Q: What does r2SCAN give for the (010) surface of Ge3Nb3O14 [P-1] (on: anion)?
A: The H adsorption energy at an anion site is -3.14 eV.